{"compound": "rhombohedral Ge1 P1 Th2", "space_group": "R-3m", "method": "PBEsol", "electron-phonon resistivity at 300 K along the direction of highest conductivity [micro-ohm cm]": 21.52, "resistivity anisotropy ρ_max/ρ_min": 1.09, "phonon-limited electrical resistivity at 77 K from the Ziman formula [micro-ohm cm]": 3.57, "temperature coefficient of the phonon-limited resistivity at 300 K [% per K]": 0.36, "τ_Drude(300 K) [fs]": 14.5, "plasma frequency (PBEsol) [eV]": 3.85}
{"compound": "orthorhombic Ga1 I1 Te1", "space_group": "Pnma", "method": "HSE06", "calculated smallest direct gap [eV]": 2.40}
{"compound": "AsPO4", "space_group": "P21", "method": "r2SCAN", "E_f [eV per atom]": -1.85}
{"compound": "orthorhombic Cl3 Li1", "space_group": "Pnma", "method": "r²SCAN+rVV10", "theoretical density [g cm⁻³]": 1.84, "E_hull (compound itself excluded from the hull) [meV per atom]": 63, "cohesive energy (E_coh) [eV per atom]": 2.49}
{"compound": "trigonal cadmium hydroxide bromide", "space_group": "P3m1", "method": "DD-r²SCANH with spin-orbit coupling", "calculated VBM–CBM gap [eV]": 3.76}
{"compound": "tetragonal Na1 Pb2 Tm1", "space_group": "I4/mmm", "method": "r2SCAN", "E_f [eV per atom]": -0.38}
{"compound": "cubic boron monoarsenide", "method": "G0W0@r²SCAN", "minimum direct G0W0 band gap (r2SCAN starting point) [eV]": 4.29, "direct QP gap minus fundamental QP gap (G_0W_0 from r2SCAN) [eV]": 2.22, "experimental value": "smallest direct gap = 4.12 eV (298 K, ellipsometry)"}
{"compound": "monoclinic O5 Pb2 U1", "space_group": "C2/c", "method": "r2SCAN", "total magnetic moment per atom [μB/atom]": 0.00}